Task: estimate the DFT-PBEsol result for β-tin(IV) nitride(0001) (space group P63/m) (5.2 Å thick film).
Answer: specific surface energy 1.73 J/m^2

Q: What does DFT-PBEsol give for pyrite-type ruthenium(IV) oxide(110) (6.8 Å thick film)?
A: The specific surface energy is 1.90 J/m^2.

Q: What does DFT-PBEsol give for the (110) facet of OsRuAs4 (osmium ruthenium arsenide) (space group P2/m) (10.6 Å thick film) (remark: doubtful: it includes the strain energy of another functional's geometry)?
A: The specific surface energy is 1.53 J/m^2.

Task: estimate the rigid-ion Morse (force field) result for the (001) surface of high-temperature clinoenstatite (MgSiO3) (space group C2/c) (5.0 Å film).
Answer: specific surface energy 1.49 J/m^2

Q: What does PBE+D3 give for orthorhombic magnesium silicon nitride(100) (7.9 Å thick film) (remark: doubtful: it includes the strain energy of another functional's geometry)?
A: The specific surface energy is 2.30 J/m^2.

Q: What does CHGNet 0.3.0 (machine-learned potential) give for the (001) surface of CrB (space group Cmcm) (15.9 Å film)?
A: The specific surface energy is 2.23 J/m^2.

Q: What does PW91 give for ordered Ta0.5Nb0.5C(110) (space group P4/mmm) (8.9 Å thick film) (remark: doubtful: it includes the strain energy of another functional's geometry)?
A: The specific surface energy is 1.45 J/m^2.

Q: What does DFT-PBEsol give for the (100) surface of Zn5S4Te (space group I-4m2) (7.9 Å film) (remark: doubtful: it includes the strain energy of another functional's geometry)?
A: The specific surface energy is 0.42 J/m^2.

Q: What does SevenNet-l3i5 (machine-learned potential) give for the (11-20) facet of InAlO3 (indium aluminum oxide) (space group R3c) (7.7 Å thick film)?
A: The specific surface energy is 1.17 J/m^2.

Q: What does r2SCAN+rVV10 give for the (010) surface of KCNS (space group Pbcm) (16.4 Å film)?
A: The specific surface energy is 0.30 J/m^2.

Q: What does vdW-DF2 give for the (100) surface of SrAg2Sn2 (space group I4/mmm) (6.9 Å film)?
A: The specific surface energy is 0.61 J/m^2.

Q: What does MACE-MPA-0 (machine-learned potential) give for the (11-20) surface of Pb3Sn2SSe4 (space group R3m) (6.4 Å film)?
A: The specific surface energy is 0.34 J/m^2.